{"compound": "TlSe-type GaInSe2(100) surface", "space_group": "I4/mcm, No. 140", "system": "12.2 Å thick film", "method": "HSE", "work function [eV]": 5.29}
{"compound": "BaPtAl2", "space_group": "Cmcm", "system": "(001) surface, 14.6 Å film", "method": "rev-vdW-DF2", "work function [eV]": 3.49}
{"compound": "AlBaCu2(10-10) surface", "space_group": "R-3m, No. 166", "system": "7.4 Å thick film", "method": "HSE", "work function [eV]": 3.38}
{"compound": "Ir3Pt(110) surface", "space_group": "P4/mmm, No. 123", "system": "3.8 Å thick film", "method": "SG4", "remark": "doubtful: it includes the strain energy of another functional's geometry", "surface energy γ [J/m²]": 3.09}